Task: estimate the r2SCAN+rVV10 result for an F atom (bonded to C; one of 3 alike) of intact adsorbed CF3COOH on bare Ir(111) (coverage 0.98 per nm²).
Answer: bond length F-C 1.34 Å and height above the adsorbate-free surface's top heavy atom 3.2 Å

Task: estimate the HSE06 ΔSCF on r2SCAN+rVV10 geometries result for a C atom (bonded to 3 H and O) of intact adsorbed MeOH on bare alpha-Al2O3 (0001) (coverage 0.73 per nm²).
Answer: core-level C 1s binding energy (from the vacuum level of the adsorbate-free surface, calibrated to one measured line) 292.82 eV

Task: estimate the r2SCAN+rVV10 result for a dangling bond on an As atom back-bonded to one As, one Ga and one In, near the interface between Al2O3 and In0.5Ga0.5As(001) terminated by As (1.3 Å into the In0.5Ga0.5As from interface 1, the upper As-terminated (001) face of In0.5Ga0.5As against Al2O3, total charge 0, reaction: As-H + HF → As-F + H2) (remark: one path at one site in one model; an end point may not be fully relaxed; more than one step, with one saddle converged; not checked against measurements).
Answer: energy of the transition state relative to the neutral passivated site alone and HF in the gas 1.05 eV

Q: What does optB88-vdW//rev-vdW-DF2 give for the elementary step CH3NC(CH3)NCH2* → CH3CNCH3* + CH2N* on Al3Sc(111) with mixed Al/Sc termination (remark: not checked against measurements)?
A: The reaction energy (each species adsorbed separately) is -0.28 eV.

Task: estimate the r2SCAN+rVV10 result for an inhibitor layer of chlorotrimethylsilane (bound by SiMe3Cl → SiC3H9* + Cl*) on Cu (111), bare (1.48 nm² cell, 0.7 molecules per nm²) (remark: this layer may not form).
Answer: work function 4.59 eV

Task: estimate the RPBE + harmonic transition-state theory on rescaled r2SCAN geometries and vibrations result for C diffusing interstitially in tantalum(III) nitride (P-6m2, no. 187) (at rest C takes a site of N and pushes that atom out, in the fastest direction, within the (001) plane, under 1 bar each of CH4 and H2, as if the solution stayed dilute and no compound formed) (remark: not checked against measurements; a lower path may have been missed).
Answer: log10 of the permeability in atoms/(m s) (100 °C) -92.7, log10 of the permeability in atoms/(m s) (400 °C) -38.9 and log10 of the permeability in atoms/(m s) (800 °C) -13.7

Task: estimate the PBEsol result for the Σ7 (321)[-111] symmetric tilt grain boundary in fcc Au (pulled along its normal at 0 K with the lateral lattice held, 44-site bicrystal 5.1 Å across at its narrowest with boundaries 12 Å apart, 450 eV cutoff, strain counted from the clean bicrystal's length, tension positive).
Answer: normal stress (at 16.5% strain) 12.8 GPa and normal stress (at 21% strain) 9.2 GPa

Task: estimate the r2SCAN on r2SCAN+rVV10 geometries result for an O atom (bonded to H and C; donating an H bond to O) of intact adsorbed acetylacetone (enol) on adsorbate-free Ge(100) with buckled Ge-Ge dimers in a p(2×2) arrangement (coverage 0.78 per nm²).
Answer: Bader charge of O (ground state) -1.17 e, Bader charge of O (with the core hole, counting its charge) -0.93 e and adsorbate's gain of Bader electrons with the core hole (which overstates the charge transfer) 0.36